perovskite-type SrTiO<sub>3</sub> in which zirconium replaces 1 of the titanium atoms in 4 formula units, (001) epitaxial film at a biaxial misfit strain of -2%, P4 phase; PBEsol (remark: not checked against measurements; for one orientation of the dopants); lowest optical phonon frequency at q = 0 (20-atom cell, no non-analytic correction): 61 cm^-1; maximum optical phonon frequency at Γ (20-atom cell, LO–TO splitting neglected): 828 cm^-1
wurtzite GaN (P63mc), Li on Ga's site next to interstitial H, net spin 2 μB at charge +1 and 1 μB at charge 0; HSE06; (0/+) CTL above the VBM: 0.09 eV; donor ionization energy (0/+): 3.13 eV
amorphous SiO<sub>2</sub> surface with an OH density of 4.1 nm⁻², reaction O-H* + Ru(tmm)(CO)3 → O-Ru(CO)3(tmm·H)* (Ru(tmm)(CO)3 = tricarbonyl(trimethylenemethane)ruthenium) at a full inhibitor layer of (tert-butyl)(dimethylamino)dimethylsilane (bound by SiMe2(tBu)(NMe2) + H* → SiC6H15* + C2H7N; 2.1 per nm²), less one molecule per cell,, 1.45 nm² supercell; optB88-vdW//r2SCAN+rVV10 (remark: not checked against measurements; from a constrained structure, not a true saddle; one patch of a glass that a learned potential made; the slab has a lower form); ΔE‡ relative to the separated reactants: 0.31 eV; transition-state energy relative to the adsorbed state: 1.20 eV; inhibitor-induced shift in transition-state energy (inhibited minus uninhibited surface, each at its best site): 0.41 eV
bare alpha-Al<sub>2</sub>O<sub>3</sub> (0001), C atom (bonded to 3 H and N; one of 2 alike) of intact adsorbed SiMe3(NMe2), θ = 0.73 nm⁻²; HSE06 ΔSCF on r2SCAN+rVV10 geometries (remark: its lab check passed, but had no case like this); E<sub>B</sub>(C 1s) (adsorbate-free surface E<sub>vac</sub> = 0, calibrated to one experimental line): 291.08 eV
the reaction CH2OH* → CHOH* + H* on Ru(0001); r2SCAN+rVV10//rev-vdW-DF2 (remark: not checked against measurements); surface reaction energy ΔE, each adsorbate in its own cell: -0.28 eV
a-WO<sub>3</sub> with 4.1 OH/nm² (W native oxide model), dichlorobis(cyclopentadienyl)hafnium adsorbed, 1.46 nm² supercell; transition-state theory on HSE06-D3(BJ)//r2SCAN+rVV10 (remark: not checked against measurements; one patch of a glass that a learned potential made); molecular desorption activation energy from the local Arrhenius slope at 250 °C: 1.14 eV; log10 of the molecular desorption rate constant in s⁻¹ at 150 °C: 4.2; log10 of the molecular desorption rate constant in s⁻¹ at 250 °C: 6.8; log10 of the molecular desorption rate constant in s⁻¹ at 350 °C: 8.6; log10 of the molecular desorption rate constant in s⁻¹ at 450 °C: 9.8
perovskite-type SrTiO<sub>3</sub>, (110) thin film, +1% in-plane biaxial strain, Cc symmetry; LDA (remark: not checked against measurements); strain energy referenced to the fully relaxed, stress-free cell: 11.6 meV per formula unit; mean in-plane stress (positive for tension): 3.2 GPa
polar orthorhombic Hf<sub>0.5</sub>Zr<sub>0.5</sub>O<sub>2</sub> (space group 29) with a cation-site Si fraction of 9.38%, unstressed, disorder represented by a single Zr<sub>15</sub>Hf<sub>14</sub>Si<sub>3</sub>O<sub>64</sub> quasirandom cell; r2SCAN+rVV10 (remark: not checked against measurements; uncertain, as one strain is very soft); Hill bulk modulus, B<sub>H</sub>: 181 GPa; polycrystalline shear modulus in the Hill approximation: 80 GPa